First-principles data

| Crystal | Space group | System | Theory | Remark | Result |
|---|---|---|---|---|---|
| Sr3Cu2In4 | C2/m | - | GGA-PBEsol | without LO-TO splitting | highest zone-center phonon frequency 152 cm⁻¹ |
| Sr2BiF2 | I4/mmm | - | OFR2 | - | density of states within about 0.4 eV of the Fermi level 0.163 states/eV per atom |
| rutile MoO2(110) | P4_2/mnm | 13.9 Å thick film | HISS | doubtful: it includes the strain energy of another functional's geometry | surface energy 1.53 J/m² |
| Mn3Al2B2 | Cmmm | - | rMS-RPBEl | - | density of states within about 0.4 eV of the Fermi level 0.457 states/eV per atom; spin polarisation near the Fermi level -23.16 %; largest spin moment on one atom 1.747 μB |